Calculated properties

H abstraction from SiH2OC(CH3)(CHC(CH3)(O))* by the Ru/Si-terminated CsCl-type RuSi(110) surface to give SiHOC(CH3)(CHC(CH3)(O))* and H* / rev-vdW-DF2 (remark: this method missed its lab check) / energy barrier for the surface reaction from the adsorbed initial state: 0.46 eV
the reaction SiF2I2* → SiF2I* + I* on Ni-terminated δ-Ni2Si(100) (axes b < a < c) / rev-vdW-DF2 (remark: this method missed its lab check) / energy barrier for the surface reaction from the adsorbed initial state: 0.26 eV / ETS − E(gas-phase reactant): -1.19 eV
dissociation of adsorbed CHCCCHCHC into adsorbed CCHCHCCC and H on the Al/Ir-terminated IrAl(110) surface / RPBE//rev-vdW-DF2 / energy barrier for the surface reaction from the adsorbed initial state: 0.95 eV
the reaction PH3* → PH2* + H* on Al/Ni-terminated NiAl(110) / RPBE//rev-vdW-DF2 / energy barrier for the surface reaction from the adsorbed initial state: 0.39 eV / ETS − E(gas-phase reactant): -0.06 eV
dissociation of adsorbed TiHNCl into adsorbed TiHCl and adsorbed N on the N/Ti-terminated (100) surface of TiN / optB88-vdW//rev-vdW-DF2 (remark: the same calculation in rev-vdW-DF2 missed its lab check) / energy barrier for the surface reaction from the adsorbed initial state: 3.07 eV
splitting of chemisorbed CF2C(O)CHC(CF3)O into adsorbed CF3CCHC(CF2)O and an oxygen adatom on Al-terminated θ-CuAl2(001) / optB88-vdW//rev-vdW-DF2 (remark: the same calculation in rev-vdW-DF2 missed its lab check; further bonds break past the saddle) / energy barrier for the surface reaction from the adsorbed initial state: 0.21 eV
the reaction C2H5* → CH3* + CH2* on Al-terminated Al3Ti(110) / r²SCAN+rVV10//rev-vdW-DF2 (remark: the same calculation in rev-vdW-DF2 missed its lab check) / energy barrier for the surface reaction from the adsorbed initial state: 1.63 eV
the reaction Mo(C2H5)F2* → Mo(C2H5)F* + F* on Mo(110) / optB88-vdW//rev-vdW-DF2 (remark: the same calculation in rev-vdW-DF2 missed its lab check; the saddle has no imaginary mode on a rigid slab) / energy barrier for the surface reaction from the adsorbed initial state: 0.44 eV
the reaction Al(CH3CH(CH2)CH3)Cl2* → AlCl2* + CH3CH(CH2)CH3* on Al-terminated Al3Ta(110) / RPBE//rev-vdW-DF2 / energy barrier for the surface reaction from the adsorbed initial state: 0.52 eV / ETS − E(gas-phase reactant): -0.44 eV
Br atom transfer from adsorbed WBr4 to the Si-terminated (112) surface of tetragonal WSi2, leaving WBr3* / r²SCAN+rVV10//rev-vdW-DF2 (remark: the same calculation in rev-vdW-DF2 missed its lab check; the surface itself rearranges; the saddle has no imaginary mode on a rigid slab; the saddle is mainly another motion than the bond's breaking; further bonds break past the saddle; the top lies below the separated reactants or products) / energy barrier for the surface reaction from the adsorbed initial state: -0.01 eV
Br atom transfer from adsorbed SiBrI to the Si-terminated (112) surface of tetragonal MoSi2, leaving SiI* / RPBE//rev-vdW-DF2 / energy barrier for the surface reaction from the adsorbed initial state: 0.17 eV
reaction Al(CH3)2(Cp)* → Al(CH3)2* + (Cp)* on Al/Co-terminated CoAl(110) / rev-vdW-DF2 (remark: this method missed its lab check; a lower path, on which other bonds change too, may exist; further bonds break past the saddle) / energy barrier for the surface reaction from the adsorbed initial state: 0.16 eV / ETS − E(gas-phase reactant): -1.74 eV
elementary step Al(CH3)F2* + * → Al(CH3)F* + F* on Rh(111) / r²SCAN+rVV10//rev-vdW-DF2 (remark: the same calculation in rev-vdW-DF2 missed its lab check; the saddle has no imaginary mode on a rigid slab; the slab's lower magnetic state isn't used) / energy barrier for the surface reaction from the adsorbed initial state: 1.17 eV / ETS − E(gas-phase reactant): -0.43 eV
reaction AlCpCl2* → AlCl2* + (Cp)* on Al-terminated RuAl(100) / r²SCAN+rVV10//rev-vdW-DF2 (remark: the same calculation in rev-vdW-DF2 missed its lab check; the saddle has no imaginary mode on a rigid slab; close to its periodic image, so may depend on the cell's size; the saddle is mainly another motion than the bond's breaking) / energy barrier for the surface reaction from the adsorbed initial state: 0.99 eV / ETS − E(gas-phase reactant): -1.43 eV
the reaction IrO(EtCp)* → IrO* + (EtCp)* on Ir(111) / RPBE//rev-vdW-DF2 (remark: a much lower path may exist; DFT didn't follow the whole path) / energy barrier for the surface reaction from the adsorbed initial state: 1.45 eV
the reaction NH2N* → NH2* + N* on Ni(111) / r²SCAN+rVV10//rev-vdW-DF2 (remark: the same calculation in rev-vdW-DF2 missed its lab check) / energy barrier for the surface reaction from the adsorbed initial state: 0.84 eV
the reaction Nb(N(CH3)2)* → Nb(CH3NCH2)* + H* on Si-terminated NbSi2(10-12) / r²SCAN+rVV10//rev-vdW-DF2 (remark: the same calculation in rev-vdW-DF2 missed its lab check; the barrier may be too low, as DFT didn't follow the whole path) / energy barrier for the surface reaction from the adsorbed initial state: 1.12 eV
elementary step CH3CH(CH2)OH* + * → CH3C(CH2)OH* + H* on Co(0001) / r²SCAN+rVV10//rev-vdW-DF2 (remark: the same calculation in rev-vdW-DF2 missed its lab check) / energy barrier for the surface reaction from the adsorbed initial state: 0.22 eV
cleavage of Al(C2H5)2Cl* into Al(C2H5)Cl* and C2H5* on γ-TiAl(110) terminated by Al / optB88-vdW//rev-vdW-DF2 (remark: the same calculation in rev-vdW-DF2 missed its lab check) / energy barrier for the surface reaction from the adsorbed initial state: 0.07 eV / ETS − E(gas-phase reactant): -1.42 eV
SiH4_ad → SiH3_ad + H_ad on the (010) facet of ScSi terminated by both Sc and Si (axis lengths c < a < b) / rev-vdW-DF2 (remark: this method missed its lab check) / energy barrier for the surface reaction from the adsorbed initial state: 0.28 eV / ETS − E(gas-phase reactant): -0.80 eV
reaction Al(dmap)(CH3)* → Al(dmap)* + CH3* on Cu(111), dmap: 1-dimethylamino-2-propoxide / RPBE//rev-vdW-DF2 / energy barrier for the surface reaction from the adsorbed initial state: 0.62 eV
the reaction Ru(EtCp)(dmpd)* → Ru(CH3C(CH)CHC(CH2)CH3)(EtCp)* + H* on Ru(0001) precovered with 7.5 O per nm², 1.59 nm² cell, dmpd: 2,4-dimethylpentadienyl / RPBE//rev-vdW-DF2 (remark: the reactant is unbound in this method, so this means little) / energy barrier for the surface reaction from the adsorbed initial state: 1.53 eV
the reaction CH3CHCH3* → CH3CHCH2* + H* on Si-terminated C54-TiSi2(111) / optB88-vdW//rev-vdW-DF2 (remark: the same calculation in rev-vdW-DF2 missed its lab check) / energy barrier for the surface reaction from the adsorbed initial state: 1.37 eV
fragmentation of the adsorbed aluminum amidinate Al(Me-amd)(C2H5)2 into adsorbed Al(Me-amd)(C2H5) and adsorbed C2H5 on RhAl(110) terminated by a plane of aluminum and rhodium atoms, Me-amd: N,N'-dimethylacetamidinate / rev-vdW-DF2 (remark: this method missed its lab check) / energy barrier for the surface reaction from the adsorbed initial state: 0.16 eV / ETS − E(gas-phase reactant): -1.63 eV
the reaction cyclo[CCCHCHCH]* → CHCHCHCC* on Ni/Si-terminated NiSi(111) / optB88-vdW//rev-vdW-DF2 (remark: the same calculation in rev-vdW-DF2 missed its lab check; the surface itself rearranges) / energy barrier for the surface reaction from the adsorbed initial state: 2.11 eV
reaction TaCp(CO)2* → TaCp(CO)* + CO* on Si-terminated TaSi2(10-12) / r²SCAN+rVV10//rev-vdW-DF2 (remark: the same calculation in rev-vdW-DF2 missed its lab check; the surface itself rearranges; the barrier may be too low, as DFT didn't follow the whole path) / energy barrier for the surface reaction from the adsorbed initial state: 0.64 eV
surface reaction TaNI2(ads) → TaI2(ads) + N(ads) on ε-TaN(10-11) with N termination / r²SCAN+rVV10//rev-vdW-DF2 (remark: the same calculation in rev-vdW-DF2 missed its lab check) / energy barrier for the surface reaction from the adsorbed initial state: 1.65 eV
dissociation of adsorbed ScHBr2 into adsorbed ScBr2 and H on the Al/Sc-terminated Al3Sc(111) surface / rev-vdW-DF2 (remark: this method missed its lab check) / energy barrier for the surface reaction from the adsorbed initial state: 0.19 eV
the reaction MoO(NH)* → Mo(OH)N* on Mo/N-terminated β-Mo2N(001) / r²SCAN+rVV10//rev-vdW-DF2 (remark: the same calculation in rev-vdW-DF2 missed its lab check) / energy barrier for the surface reaction from the adsorbed initial state: 2.86 eV
the reaction CNH* → NH* + C* on Si-terminated MnP-type RhSi(011) (axes b < a < c) / rev-vdW-DF2 (remark: this method missed its lab check; the barrier may be too low, as DFT didn't follow the whole path) / energy barrier for the surface reaction from the adsorbed initial state: 2.37 eV
the reaction CH3CH2CH* → CH3CH2C* + H* on Si-terminated IrSi(011) (axes b < a < c) / RPBE//rev-vdW-DF2 / energy barrier for the surface reaction from the adsorbed initial state: 1.16 eV
dissociation of adsorbed CH3NH2 into adsorbed CH2NH2 and H on the Co/Si-terminated CoSi2(110) surface / optB88-vdW//rev-vdW-DF2 (remark: the same calculation in rev-vdW-DF2 missed its lab check) / energy barrier for the surface reaction from the adsorbed initial state: 1.28 eV / ETS − E(gas-phase reactant): 0.04 eV